According to r2SCAN, brittle cleavage parallel to the (0001) crystallographic plane of vanadium disilicide (space group P6₂22) (C40 structure, cut between atomic planes 2.11 Å apart, with V and Si outermost on both sides) (remark: r2SCAN probably overstates the clean faces' magnetism) has a traction (at a rigid opening of 0.15 Å) of 22.4 GPa, a traction (at a rigid opening of 0.3 Å) of 34.4 GPa, a traction (at a rigid opening of 0.45 Å) of 38.6 GPa, a traction (at a rigid opening of 0.51 Å) of 39.0 GPa, a traction (at a rigid opening of 0.6 Å) of 38.3 GPa and a traction (at a rigid opening of 0.8 Å) of 32.8 GPa. At the r2SCAN level, decohesion at a (111) layer of tin atoms substituting for copper in copper (space group Fm-3m) (6.03 Sn per nm² or 1 per 3 primitive cells of the plane, neutral cell, cut between atomic planes 2.06 Å apart) shows a traction (at a rigid opening of 2.2 Å) of 2.03 GPa. According to r2SCAN, brittle cleavage parallel to the (310) crystallographic plane of carbon (space group Fd-3m) (a cut that shares one atomic plane's atoms between the two sides) (remark: this cut was chosen for its relaxed work, and a flat one may break fewer bonds) has a traction (at a rigid opening of 1.05 Å) of 74.9 GPa, a traction (at a rigid opening of 1.4 Å) of 38.8 GPa, a traction (at a rigid opening of 1.9 Å) of -1.02 GPa, a traction (at a rigid opening of 2.6 Å) of 0.79 GPa and a traction (at a rigid opening of 3.6 Å) of 0.49 GPa. According to r2SCAN, cleavage on the (110) plane of Pb (space group Fm-3m) (cut between atomic planes 1.77 Å apart) has a traction (at a rigid opening of 0.15 Å) of 1.90 GPa, a traction (at a rigid opening of 0.3 Å) of 3.04 GPa, a traction (at a rigid opening of 0.45 Å) of 3.70 GPa, a traction (at a rigid opening of 0.6 Å) of 4.03 GPa, a traction (at a rigid opening of 0.8 Å) of 4.16 GPa and a traction (at a rigid opening of 1.05 Å) of 4.00 GPa. According to r2SCAN, decohesion at a (100) layer of indium atoms substituting for molybdenum in molybdenum (space group Im-3m) (2.52 In per nm² or 1 per 4 primitive cells of the plane, neutral cell, cut between atomic planes 1.58 Å apart) (remark: r2SCAN probably overstates the clean faces' magnetism) has a traction (at a rigid opening of 0.25 Å) of 26.8 GPa, a traction (at a rigid opening of 0.45 Å) of 35.2 GPa, a traction (at a rigid opening of 0.65 Å) of 37.2 GPa, a traction (at a rigid opening of 0.9 Å) of 34.4 GPa, a traction (at a rigid opening of 1.4 Å) of 24.1 GPa and a traction (at a rigid opening of 2.2 Å) of 10.8 GPa. At the r2SCAN level, brittle cleavage parallel to the (110) crystallographic plane of tin(IV) oxide (space group P4₂/mnm) (rutile-type structure, cut between atomic planes 0.75 Å apart, with O outermost on both sides) shows a traction (at a rigid opening of 1.4 Å) of 10.2 GPa, a traction (at a rigid opening of 1.9 Å) of 4.96 GPa, a traction (at a rigid opening of 2.6 Å) of 1.97 GPa and a traction (at a rigid opening of 3.6 Å) of 0.49 GPa. According to r2SCAN, brittle cleavage parallel to the (10-11) crystallographic plane of elemental magnesium (space group P6₃/mmc) (cut between atomic planes 2.02 Å apart) has a traction (at a rigid opening of 0.15 Å) of 3.53 GPa, a traction (at a rigid opening of 0.3 Å) of 5.94 GPa, a traction (at a rigid opening of 0.45 Å) of 7.41 GPa, a traction (at a rigid opening of 0.6 Å) of 8.18 GPa, a traction (at a rigid opening of 0.74 Å) of 8.39 GPa and a traction (at a rigid opening of 0.8 Å) of 8.36 GPa. According to r2SCAN, brittle cleavage parallel to the (0001) crystallographic plane of Ti₂AlN (space group P6₃/mmc) (MAX-phase structure, cut between atomic planes 2.24 Å apart, with Ti outermost on one side and Al on the other) (remark: r2SCAN probably overstates the clean faces' magnetism) has a traction (at a rigid opening of 1.05 Å) of 25.8 GPa, a traction (at a rigid opening of 1.4 Å) of 19.9 GPa, a traction (at a rigid opening of 1.9 Å) of 11.5 GPa, a traction (at a rigid opening of 2.6 Å) of 3.33 GPa and a traction (at a rigid opening of 3.6 Å) of 0.71 GPa. According to r2SCAN, decohesion at a (01-12) layer of interstitial hydrogen atoms in aluminum(III) oxide (space group R-3c) (corundum-type structure, 4.1 H per nm² or 1 per primitive cell of the plane, neutral cell, cut between atomic planes 1.35 Å apart, with O outermost on both sides) has a traction (at a rigid opening of 0.25 Å) of 33.4 GPa, a traction (at a rigid opening of 0.39 Å) of 36.8 GPa, a traction (at a rigid opening of 0.45 Å) of 36.5 GPa, a traction (at a rigid opening of 0.65 Å) of 32.1 GPa, a traction (at a rigid opening of 0.9 Å) of 23.9 GPa and a traction (at a rigid opening of 1.4 Å) of 11.3 GPa.